DFT results

r²SCAN on r²SCAN+rVV10 geometries predicts that a surface W atom (bonded to H and 10 W, and to I of the adsorbate; 0.1 Å above the adsorbate-free surface's top heavy atom) beside reacted HI (split into I (on W) and H (on W)) on bare W(110) (coverage 0.88 per nm²) (remark: other products may be lower) has a Bader charge of W (ground state) of 0.20 e and a Bader charge of W (with the core hole, counting its charge) of -0.37 e.